Calculated properties

[HISS+SOC] CaRhAl11 in P-1, No. 2, neutral aluminum interstitial, cell size N_atoms = 26: density of states within about 0.4 eV of the Fermi level = 0.316 states/eV per atom
[GGA-PBEsol] ordered Hf0.5Zr0.5B2 in P6/mmm, No. 191: density of states within about 0.4 eV of the Fermi level = 0.092 states/eV per atom
[r²SCAN+SOC] TaSn3S6Se2, sheet: density of states within about 0.4 eV of the Fermi level = 0.165 states/eV per atom
[r²SCAN] CoNi3Cu4 in P4mm, No. 99, neutral copper-on-cobalt antisite, cell size N_atoms = 32: density of states within about 0.4 eV of the Fermi level = 0.720 states/eV per atom, spin polarisation near the Fermi level = -57.10 %, net spin moment of the cell = 12.67 μB, largest spin moment on one atom = 2.073 μB
[rev-vdW-DF2] CaLa3Pt8 in R3m, No. 160: density of states within about 0.4 eV of the Fermi level = 0.541 states/eV per atom
[r²SCAN+SOC] Ta8Ag in I4/mmm: density of states within about 0.4 eV of the Fermi level = 0.891 states/eV per atom
[GGA-PBEsol] Pt3Ni5 in C2/m, No. 12, platinum-site palladium (site 2 of 2), 1 out of 9: density of states within about 0.4 eV of the Fermi level = 1.484 states/eV per atom, spin polarisation near the Fermi level = -51.33 %, net spin moment of the cell = 12.81 μB, largest spin moment on one atom = 0.785 μB
[optB88-vdW] NiAs-type aluminum arsenide in P63/mmc, No. 194: density of states within about 0.4 eV of the Fermi level = 0.221 states/eV per atom
[HSE] SrAgIn2Sn in I4mm, neutral Ag interstitial, 25-atom cell: density of states within about 0.4 eV of the Fermi level = 0.219 states/eV per atom
[HISS] Ir4Al2InSn3 in Pm, No. 6: density of states within about 0.4 eV of the Fermi level = 0.233 states/eV per atom, energy of mixing from Ir4In3Sn3 and Ir4Al3Sn3 in the P2/m structure = -5.215 meV/atom
[DFT-LDA] YScIn6 in P4/mmm, No. 123: density of states within about 0.4 eV of the Fermi level = 0.441 states/eV per atom
[N12] Au2Cu3Zn3 in Pmmm, No. 47, neutral zinc-on-gold antisite, cell size N_atoms = 32: density of states within about 0.4 eV of the Fermi level = 0.265 states/eV per atom